{"compound": "ZnFe₂Sb₂O₈(OH)₂", "space_group": "P2₁/c", "method": "r2SCAN+U", "max. atomic moment [Bohr magnetons]": 3.97, "saturation magnetisation μ_0M_s [T]": 0.00, "min(E_non-FM) − E_FM [meV per magnetic atom]": -45}